Simulation summary

r2SCAN gives RhGa3 (P42/mnm) a calculated E_gap of 0.00 eV. r²SCAN+rVV10 predicts that the (001) monoclinic Pt4Ag surface (C2/m) (12.0 Å film) (remark: doubtful: it includes the strain energy of another functional's geometry) has a γ_surf of 2.43 J m⁻². HSEsol predicts that Cd(Bi) in orthorhombic Cu4Sn3Bi (Pmm2) (1 in 4) has a density of states N(E) averaged over approximately EF ± 0.4 eV of 0.275 states/eV per atom. r2SCAN predicts that the (110) surface of Ta3NbMo2 (P4/mmm) (4.5 Å film) has a density of states N(E) averaged over approximately EF ± 0.2 eV of 1.205 states/eV per atom. r2SCAN predicts that Sn substituting for Al in Mg6ZnAl (P-6m2) (1 in 6) has a density of states N(E) averaged over approximately EF ± 0.4 eV of 0.354 states/eV per atom. r2SCAN predicts that Li(Cu) in tetragonal Ag3Cu2 (I4/mmm) (1 in 10) (remark: doubtful) has a density of states N(E) averaged over approximately EF ± 0.4 eV of 0.242 states/eV per atom. rev-vdW-DF2 predicts that InVCGe (R3m) has a density of states N(E) averaged over approximately EF ± 0.2 eV of 0.343 states/eV per atom and a mean carrier speed at the Fermi energy of 3.349 10⁵ m/s. PBEsol gives neutral terbium on the ruthenium site in TbRuGa<sub>3</sub> (Pm-3m, #221) (30-atom simulation cell) a density of states N(E) averaged over approximately EF ± 0.4 eV of 1.538 states/eV per atom, a spin polarization ratio near the Fermi energy of -72.96 %, a total spin magnetic moment of the cell of 42.18 Bohr magnetons and a highest spin moment of any atom of 6.026 Bohr magnetons. PBEsol gives Pb(Mg) in cubic MgCu5 (F-43m) (1 in 4) an energy of substitution of 1.04 eV. HISS gives the (001) monoclinic MnSe2O5 surface (C2/c) (10.2 Å film) a highest spin moment of any atom of 4.474 Bohr magnetons. LDA predicts that the (110) monoclinic cadmium stannate surface (C2/m) (12.5 Å film) (remark: doubtful: it includes the strain energy of another functional's geometry) has a γ_surf of 0.68 J m⁻². HSEsol gives Ti(Sc) in a sheet of scandium thiophosphate (1 in 6) a CBM depth below vacuum of 4.22 eV. HISS gives a thin (010)-oriented layer of TaPd6Cu5 (about 12 Å thick ({110} on the underlying tetragonal axes)) a calculated E_gap of 0.00 eV. r2SCAN gives Mg(Li) in cubic Rb2LiCdF6 (Fm-3m) (1 in 4) a density of states N(E) averaged over approximately EF ± 0.4 eV of 0.521 states/eV per atom. LDA gives a sheet of Hf3TiS8 (R-3m) (1 layer) an ionization potential of 6.38 eV. HISS gives a 2D form of orthorhombic CaSn2O3 (Pnma) (1 layer) an ionization potential of 5.57 eV.